First-principles data

| compound | case | functional | remark | E_vac − E_VBM [eV] |
|---|---|---|---|---|
| tin monoxide | 2D form, uniaxial strain of -1.5% parallel to the shortest primitive vector | DFT (LDA) | - | 5.69 |
| molybdenum(VI) oxide | 2D form, +1.5% in-plane biaxial strain | DFT (PBE) | - | 8.57 |
| WMoS4 | sheet, +2% uniaxial strain in its plane, at right angles to a shortest lattice vector | DFT (PBE) | - | 5.85 |
| In2SbAsSe3Te3 | 2D form | HSEsol | - | 5.83 |
| cadmium iodide | 2D form | rSCAN | - | 6.74 |
| BiSb3S6 | 2D form | DFT (PBE) | doubtful | 6.03 |
| indium monosulfide | 2D form | HSE06@PBE | - | 6.91 |
| HfPtS4 | sheet, +0.5% biaxial strain in its plane | DFT (PBE) | - | 6.01 |
| tin monoselenide | 2D form, +2.4% in-plane biaxial strain | HSE06@PBE | - | 4.90 |
| In4Se3S | sheet, +1.6% biaxial strain in its plane | DFT (PBE) | doubtful | 5.90 |
| aluminum monoselenide | 2D form, with the lattice vectors of GaSe | DFT (LDA) | - | 6.04 |
| hafnia | 2D form, -1.2% in-plane biaxial strain | DFT (PBE) | - | 8.00 |
| ordered SnSe0.25S1.75 | 2D form | DFT (PBE) | doubtful | 6.56 |
| ordered Sn0.5Ge0.5Se0.5Te0.5 | 2D form, uniaxial strain of +1.6% parallel to the shortest primitive vector | rev-vdW-DF2 | doubtful | 4.12 |
| ordered ZrS1.5Se0.5 | 2D form | DFT (PBE) | - | 6.08 |
| molybdenum disulphide | 2D form | DFT (r2SCAN) | - | 6.11 |
| HfZrS2Se2 | sheet, +2% biaxial strain in its plane | HSE06@PBE | - | 6.49 |
| WSeTe | 2D form, -2.4% in-plane biaxial strain | PBEsol+SOC | - | 4.56 |
| GeSb2Se2Te2 | 2D form, +0.75% in-plane biaxial strain | HSE06@PBE | doubtful: the step to a band edge, which was taken from another method's bands, may not hold here | 6.07 |
| ZrSn2S6 | 2D form | LAK | - | 7.15 |
| ordered BiAsSe0.5Te2.5 | 2D form, with the lattice vectors of Bi2Sb2SeTe5 | DFT (LDA) | doubtful | 5.19 |
| MoTeSe | 2D form | r2SCAN+rVV10 | - | 5.24 |
| CoOCl | 2D form | rSCAN | - | 6.32 |
| InSbSeTe2 | sheet | optB86b-vdW | doubtful | 5.07 |
| Sb2OS2 | sheet, +1.2% uniaxial strain in its plane, at right angles to a shortest lattice vector | hybrid DFT (HSE06) | - | 5.92 |
| arsenic selenide | 2D form | DFT (PBE) | - | 4.96 |
| GST124 | 2D form, uniaxially strained by +2% along a shortest lattice vector, transverse dimensions unchanged | DFT (PBE) | - | 4.98 |
| NbMo2ReS8 | sheet, +3% biaxial strain in its plane | hybrid DFT (HSE06) | - | 5.90 |
| tungsten ditelluride | 2D form, +3% in-plane biaxial strain | DFT (r2SCAN) | - | 5.02 |
| BiSbTe3 | 2D form, +2% in-plane biaxial strain | HSE06@PBE | doubtful | 5.45 |
| ordered Ge0.5Sn0.5I2 | 2D form | HSE06+D3(BJ) | - | 6.31 |
| ordered InTe0.25Se0.625S0.125 | 2D form | PBE+D3(BJ) | - | 5.81 |